With r²SCAN, we obtain for MgZr6Zn23 [#225] an absorption of a small sphere in water (400 to 700 nm) of 13 μm²/μm³ and an absorption of a small sphere in water (700 to 1350 nm) of 5.1 μm²/μm³. Calculations on BaCa3Rh [#1] with r²SCAN yield a states at the Fermi level of 0.67 per eV per atom.